Computed values

Q: What does r2SCAN meta-GGA give for Rb3K2LiP2 (No. 166)?
A: The formation energy per atom is -0.4 eV per atom.

Q: What does r2SCAN meta-GGA give for stannite Cu2CdSnTe4 (+3% [100] uniaxial strain, lateral dimensions fixed) (remark: doubtful: the gap is so narrow that the bands may be crossed or inverted)?
A: The calculated min. direct gap is 0.048 eV.

Q: What does r2SCAN+rVV10 give for CoNiPd2 (No. 187)?
A: The formation energy per atom is 0.1 eV per atom.

Q: What does PET-OMat-S (machine-learned potential) give for NaIn4I5 (No. 166) (under biaxial strain of +3.6% in the (0001) plane, other dimensions fixed)?
A: The strain energy is 8.648 meV/atom and the mean biaxial stress (tension positive) is 0.857 GPa.

Task: estimate the SevenNet-0 (machine-learned potential) result for Ir6GaAl5 (No. 65).
Answer: mean atomic volume 14 Å³ per atom

Q: What does GGA-PBEsol give for V2Cr2Al5 (No. 71) ((001)-plane biaxial strain: +2%)?
A: The mean density of states in a window of roughly ±0.2 eV centred on EF is 0.763 states/eV per atom, the DOS spin polarization near EF is -3.69 %, the largest atomic spin magnetic moment is 1.293 μB, the strain energy is 8.975 meV/atom and the mean biaxial stress (tension positive) is 5.146 GPa.

Task: estimate the DFT-LDA result for t-zirconia (remark: doubtful: it includes the strain energy of another functional's geometry).
Answer: formation energy per atom -3.8 eV per atom
When ZrO2 (phase not stated) is measured, the formation enthalpy is -260 kcal/mol, or -3.76 eV/atom.

Task: estimate the SevenNet-l3i5 (machine-learned potential) result for SrIrIn (No. 62).
Answer: formation energy per atom -0.4 eV per atom

Q: What does PBEsol+SOC give for Co2PdGeSi2 (No. 123) (remark: doubtful: the result may owe much to the strain of another method's geometry)?
A: The mean density of states in a window of roughly ±0.2 eV centred on EF is 0.641 states/eV per atom.

Q: What does HSE06+D3(BJ) give for C7H5Cl2NO2 (No. 2)?
A: The mean atomic volume is 12 Å³ per atom.

Task: estimate the r2SCAN+rVV10 result for HfVS3Se (Pm).
Answer: net magnetic moment μ 0.2 Bohr magnetons per atom

Q: What does MS2 give for Ti6InSn (Pmm2)?
A: The mean density of states in a window of roughly ±0.2 eV centred on EF is 0.979 states/eV per atom.

Task: estimate the HSE06 hybrid DFT result for Co4Ge (No. 15).
Answer: calculated energy band gap 0.0 eV

Task: estimate the r2SCAN meta-GGA result for CaZnCdSeO6 (No. 146) (at the lattice parameters of CaZnCdTeO6) (remark: doubtful: a control may not isolate what it is meant to, or may not be quite as described).
Answer: photon energy at which the absorption coefficient reaches 10 μm⁻¹ 3.159 eV

Task: estimate the r2SCAN meta-GGA result for Mg2Sc6O (No. 225) (under an applied pressure of 4.5 GPa).
Answer: lattice parameter along the a axis 8.913 Å, theoretical density 3.136 g/cc, average nearest-neighbor distance ⟨dNN⟩ 2.410 Å, smallest first-neighbour distance of magnesium 3.151 Å, maximum first-shell bond length around magnesium 3.151 Å and change in cell volume -5.937 %

Task: estimate the MACE-MPA-0 (machine-learned potential) result for SnBiO4 (No. 119).
Answer: mean atomic volume 16 Å³ per atom

Q: What does GGA-PBEsol give for PtAu3Pd3Al (No. 15)?
A: The incompressibility is 197 GPa.

Q: What does rVV10 give for C10H4N2S2 (No. 14) ((010)-plane biaxial strain: +2%)?
A: The calculated min. direct gap is 1.798 eV.

Q: What does GGA-PBEsol give for MnZrO3 (R3c) (+1.5% biaxial strain in the (0001) plane)?
A: The mean atomic volume is 12 Å³ per atom.

Task: estimate the rVV10 result for C6H12N2S4 (No. 2) (remark: without LO-TO splitting).
Answer: maximum zone-center phonon frequency (no LO-TO splitting) 3122 1/cm

Q: What does SCAN+rVV10 give for HfSTe (No. 166)?
A: The mean density of states in a window of roughly ±0.2 eV centred on EF is 0.149 states/eV per atom.

Task: estimate the GW (G₀W₀@r2SCAN) result for H4Pb2CuO4Br2 (No. 99).
Answer: photon energy at which the absorption coefficient reaches 10 μm⁻¹ 6.200 eV, reflectance at 589 nm 9.075 %, n at 589 nm 1.862, k (589 nm) 0.000, n at 193 nm 2.299 and k (193 nm) 0.240

Task: estimate the DD-RSH-CAM result for Cd4GeSiO8 (No. 10).
Answer: calculated min. direct gap 3.251 eV

Q: What does PET-MAD-S 1.6 (machine-learned potential) give for Rb2AsSnH (P21/m)?
A: The polycrystalline shear modulus in the Voigt-Reuss-Hill approximation is 10.33 GPa, the Hill-averaged Young's modulus is 26.29 GPa, the ν (Hill average) is 0.273, the longitudinal wave velocity of the polycrystalline aggregate is 2.934 km/s, the polycrystalline shear wave velocity is 1.641 km/s and the Debye temperature (elastic) is 171.9 K.

Task: estimate the GGA-PBEsol result for B6PN3Sb2 (No. 156).
Answer: mean atomic volume 10 Å³ per atom

Q: What does r2SCAN meta-GGA give for SrIr3Al2 (No. 191) (remark: doubtful)?
A: The mean density of states in a window of roughly ±0.2 eV centred on EF is 0.451 states/eV per atom.

Task: estimate the r2SCAN meta-GGA result for Ca2MgCu2 (No. 71).
Answer: lowest optical phonon frequency at Γ (imaginary shown as negative) 105.1 1/cm

Q: What does PET-OMat-S (machine-learned potential) give for In5BNAs5 (No. 8) (remark: without LO-TO splitting)?
A: The maximum zone-center phonon frequency (no LO-TO splitting) is 944 1/cm.

Q: What does GGA-PBEsol give for ZrTa2Al4 (No. 139) (remark: doubtful: two programs disagree under PBEsol)?
A: The k (589 nm) is 2.854.

Task: estimate the rMS-RPBEl result for C4H7N3Se2 (P21/c) (remark: doubtful: the cells may differ in a second way, such as a distortion that only some of them made, so their differences needn't come from the stated change).
Answer: electron band mass 0.63 m₀

Task: estimate the PET-OMat-S (machine-learned potential) result for InGa2AlAs4 (No. 6) (-1.5% uniaxial strain parallel to [100]).
Answer: mean atomic volume 25 Å³ per atom

Task: estimate the AM05 result for NbPd2Al (No. 194) (at the lattice parameters of HfPd2Al).
Answer: mean density of states in a window of roughly ±0.2 eV centred on EF 0.789 states/eV per atom